First-principles data

| crystal | system | method | remark | result |
|---|---|---|---|---|
| gaseous SnMe(NMe2)3⁺ | doublet, cation of: tris(dimethylamido)(methyl)tin | ωB97X-D3(BJ) | - | Sn partial atomic charge (Hirshfeld) 0.69 e; charge on the methyl ligand from Hirshfeld population analysis 0.00 e; q_min (Hirshfeld, one NMe2 ligand) -0.05 e; max. Hirshfeld charge per NMe₂ ligand 0.41 e; Hirshfeld spin density on Sn 0.02; Hirshfeld spin on the Me ligand 0.00 |
| gaseous SnF4(thf)⁻ | doublet, in loosely held pieces, anion of: tetrafluoro(tetrahydrofuran)tin | ωB97X-D3(BJ) | - | Sn partial atomic charge (Hirshfeld) 0.51 e; min. signed Hirshfeld charge on one F atom -0.38 e; most positive fluorine Hirshfeld atomic charge -0.33 e; Hirshfeld spin density on Sn 0.61; minimum Hirshfeld spin population on any F atom 0.04; maximum Hirshfeld atomic spin population for F 0.15 |
| gaseous SnH2⁺ | doublet, in loosely held pieces, cation of: tin dihydride | ωB97X-D3(BJ) | - | Sn partial atomic charge (Hirshfeld) 0.86 e; Hirshfeld partial charge on each hydrogen atom 0.07 e; Hirshfeld spin density on Sn 0.97; Hirshfeld spin density on each hydrogen atom 0.02 |
| gaseous SnMeCl3⁺ | doublet, cation of: trichloro(methyl)tin | ωB97X-D3(BJ) | - | Sn partial atomic charge (Hirshfeld) 0.70 e; charge on the methyl ligand from Hirshfeld population analysis 0.33 e; Hirshfeld partial charge on each chlorine atom -0.01 e; Hirshfeld spin density on Sn 0.14; Hirshfeld spin on the Me ligand 0.65; Hirshfeld spin density on each chlorine atom 0.07 |
| gaseous Sn(vinyl)2⁻ | doublet, anion of: divinyltin | ωB97X-D3(BJ) | - | Sn partial atomic charge (Hirshfeld) -0.20 e; Hirshfeld charge on each vinyl ligand -0.40 e; Hirshfeld spin density on Sn 0.74; Hirshfeld spin population on each vinyl ligand 0.13 |
| gaseous SnEtCl3⁺ | doublet, cation of: trichloro(ethyl)tin | ωB97X-D3(BJ) | - | Sn partial atomic charge (Hirshfeld) 0.68 e; Hirshfeld partial charge on the ethyl (Et) ligand 0.40 e; Hirshfeld partial charge on each chlorine atom -0.03 e; Hirshfeld spin density on Sn 0.16; Hirshfeld spin pop. on Et 0.65; Hirshfeld spin density on each chlorine atom 0.06 |
| gaseous SnCl3(StBu)⁺ | doublet, cation of: (tert-butanethiolato)trichlorotin | ωB97X-D3(BJ) | - | Sn partial atomic charge (Hirshfeld) 0.59 e; Hirshfeld partial charge on each chlorine atom -0.07 e; Hirshfeld charge on the tert-butanethiolato ligand 0.61 e; Hirshfeld spin density on Sn 0.03; Hirshfeld spin density on each chlorine atom 0.00; Hirshfeld spin population on the tert-butanethiolato ligand 0.96 |
| gaseous Sn(iPr)(NMe2) | name: (dimethylamido)(isopropyl)tin | ωB97X-D3(BJ) | - | Sn partial atomic charge (Hirshfeld) 0.30 e; total Hirshfeld charge of the CH(CH₃)₂ moiety -0.15 e; net charge on the dimethylamino ligand from Hirshfeld population analysis -0.15 e |
| gaseous Sn(vinyl)2⁺ | doublet, cation of: divinyltin | ωB97X-D3(BJ) | - | Sn partial atomic charge (Hirshfeld) 0.80 e; Hirshfeld charge on each vinyl ligand 0.10 e; Hirshfeld spin density on Sn 0.66; Hirshfeld spin population on each vinyl ligand 0.17 |
| gaseous SnH3(NMe2)⁻ | doublet, anion of: (dimethylamido)trihydridotin | ωB97X-D3(BJ) | the ion is at best metastable | Sn partial atomic charge (Hirshfeld) -0.01 e; lowest partial atomic charge (Hirshfeld) on a lone hydrogen attached to the central tin -0.21 e; max q_Hirshfeld(terminal H on central Sn) -0.16 e; net charge on the dimethylamino ligand from Hirshfeld population analysis -0.47 e; Hirshfeld spin density on Sn 0.54; minimum Hirshfeld Nα − Nβ for one terminal H on the central Sn 0.00 |
| gaseous SnEt2⁻ | doublet, anion of: diethyltin | ωB97X-D3(BJ) | - | Sn partial atomic charge (Hirshfeld) -0.30 e; q_Hirshfeld per Et ligand -0.35 e; Hirshfeld spin density on Sn 0.84; Hirshfeld spin population on each ethyl ligand 0.08 |
| gaseous SnMe2F2 | name: difluorodimethyltin | ωB97X-D3(BJ) | - | Sn partial atomic charge (Hirshfeld) 0.71 e; Hirshfeld group charge of each methyl ligand -0.04 e; Hirshfeld partial charge on each fluorine atom -0.31 e |
| gaseous Sn(OH)2⁻ | doublet, anion of: dihydroxotin | ωB97X-D3(BJ) | - | Sn partial atomic charge (Hirshfeld) -0.21 e; charge on each hydroxyl ligand (Hirshfeld) -0.39 e; Hirshfeld spin density on Sn 0.90; Hirshfeld spin population on each OH ligand 0.05 |
| gaseous SnF2Cl2⁺ | doublet, cation of: dichlorodifluorotin | ωB97X-D3(BJ) | - | Sn partial atomic charge (Hirshfeld) 0.98 e; Hirshfeld partial charge on each fluorine atom -0.18 e; Hirshfeld partial charge on each chlorine atom 0.19 e; Hirshfeld spin density on Sn 0.01; Hirshfeld spin density on each fluorine atom 0.00; Hirshfeld spin density on each chlorine atom 0.50 |
| gaseous SnHI⁻ | doublet, anion of: hydridoiodotin | ωB97X-D3(BJ) | - | Sn partial atomic charge (Hirshfeld) -0.35 e; H partial atomic charge (Hirshfeld) -0.19 e; I partial atomic charge (Hirshfeld) -0.46 e; Hirshfeld spin density on Sn 0.90; Hirshfeld spin density on H 0.03; Hirshfeld spin density on I 0.07 |
| gaseous SnMe3Cl⁺ | doublet, cation of: chlorotrimethyltin | ωB97X-D3(BJ) | - | Sn partial atomic charge (Hirshfeld) 0.69 e; least positive Hirshfeld charge on one methyl ligand 0.07 e; maximum Hirshfeld charge on a single methyl ligand 0.29 e; Cl partial atomic charge (Hirshfeld) -0.11 e; Hirshfeld spin density on Sn 0.15; min. Hirshfeld spin on one Me ligand 0.04 |
| gaseous SnF4(PH3) | name: tetrafluoro(phosphine)tin | ωB97X-D3(BJ) | - | Sn partial atomic charge (Hirshfeld) 0.77 e; Hirshfeld partial charge on each fluorine atom -0.28 e; phosphine ligand charge (Hirshfeld) 0.36 e |
| gaseous SnCl | name: tin monochloride | ωB97X-D3(BJ) | - | Sn partial atomic charge (Hirshfeld) 0.26 e; Cl partial atomic charge (Hirshfeld) -0.26 e; Hirshfeld spin density on Sn 0.93; Hirshfeld spin density on Cl 0.07 |
| gaseous SnCl2(AsH3)⁻ | doublet, in loosely held pieces, anion of: (arsine)dichlorotin | ωB97X-D3(BJ) | - | Sn partial atomic charge (Hirshfeld) -0.07 e; Hirshfeld partial charge on each chlorine atom -0.40 e; Hirshfeld spin density on Sn 0.78; Hirshfeld spin density on each chlorine atom 0.05 |
| gaseous SnMe3(acac)⁺ | doublet, cation of: (acetylacetonato)trimethyltin | ωB97X-D3(BJ) | - | Sn partial atomic charge (Hirshfeld) 0.70 e; least positive Hirshfeld charge on one methyl ligand 0.02 e; maximum Hirshfeld charge on a single methyl ligand 0.17 e; Hirshfeld fragment charge q(acac) 0.10 e; Hirshfeld spin density on Sn 0.09; min. Hirshfeld spin on one Me ligand 0.04 |
| gaseous SnBr3 | name: tin tribromide | ωB97X-D3(BJ) | - | Sn partial atomic charge (Hirshfeld) 0.41 e; Hirshfeld partial charge on each bromine atom -0.14 e; Hirshfeld spin density on Sn 0.53; Hirshfeld spin density on each bromine atom 0.16 |
| gaseous SnF4(NMe3)⁻ | doublet, anion of: tetrafluoro(trimethylamine)tin | ωB97X-D3(BJ) | - | Sn partial atomic charge (Hirshfeld) 0.45 e; min. signed Hirshfeld charge on one F atom -0.38 e; most positive fluorine Hirshfeld atomic charge -0.34 e; Hirshfeld charge on the trimethylamine ligand 0.02 e; Hirshfeld spin density on Sn 0.56; minimum Hirshfeld spin population on any F atom 0.01 |
| gaseous SnMe3(NEt2)⁺ | doublet, cation of: (diethylamido)trimethyltin | ωB97X-D3(BJ) | - | Sn partial atomic charge (Hirshfeld) 0.62 e; Hirshfeld group charge of each methyl ligand -0.03 e; Hirshfeld charge of the diethylamido group 0.48 e; Hirshfeld spin density on Sn 0.02; Hirshfeld spin population ρ_spin of each coordinated methyl group 0.01; spin population on the NEt₂ group from Hirshfeld partitioning 0.96 |
| gaseous SnH2Me | name: dihydrido(methyl)tin | ωB97X-D3(BJ) | - | Sn partial atomic charge (Hirshfeld) 0.30 e; stockholder (Hirshfeld) charge on each H atom attached solely to the central Sn -0.09 e; charge on the methyl ligand from Hirshfeld population analysis -0.11 e; Hirshfeld spin density on Sn 0.79; unpaired spin population on each terminal H of the central Sn from Hirshfeld analysis 0.06; Hirshfeld spin on the Me ligand 0.09 |